Q: What does r2SCAN+D3(BJ) give for Ga₂AsI in Cm, #8?
A: The unit-cell parameter a is 16.06 Å, the cell length b is 3.985 Å, the c-axis lattice parameter is 11.58 Å, the crystallographic density Dx is 4.945 g cm⁻³, the mean nearest-neighbor separation is 2.525 Å and the angle between the a and c axes of the conventional cell is 112.0 degrees.

Task: estimate the GGA-PBE result for Hf_W in W (substituted fraction x = 1/32).
Answer: unit-cell parameter a 3.191 Å, average of the 8 shortest interatomic distances from the doping site 2.804 Å and ΔV_atom/V_atom 0.736 %